DFT results

crystal  space group  system  theory  lowest zone-centre optic mode frequency (negative when imaginary) [1/cm]
SnSi<sub>2</sub>Ge<sub>3</sub>  Cm  +2% (001) biaxial strain, out-of-plane dimension fixed  GGA-PBEsol  66.38